At the r2SCAN level, Mo3W2Nb3 (Immm, No. 71) shows an electric field gradient Vzz at W of -3.07 ×10²¹ V/m² and an asymmetry parameter η of the W EFG tensor of 0.16.
At the r2SCAN level, TlIn5S8 (Cm) shows an average Bader charge of Tl of 0.70 e, an average Bader charge of In of 1.42 e and an average Bader charge of S of -0.97 e.
According to r2SCAN+U, Np2NiK3O9 (P3m1, No. 156) has an electric field gradient Vzz at Ni of -0.01 ×10²¹ V/m², an asymmetry parameter η of the Ni EFG tensor of 0.00, a Ni quadrupolar coupling constant CQ (absolute value) of 0.039 MHz and a highest Ni NQR frequency of 0.020 MHz.
According to r2SCAN+rVV10, SnPd4Sb12 (Im-3, No. 204) has a spectral reflectance R(λ) at 450 nm of 62 %, a spectral reflectance R(λ) at 550 nm of 61 %, a spectral reflectance R(λ) at 633 nm of 60 % and a spectral reflectance R(λ) at 650 nm of 60 %.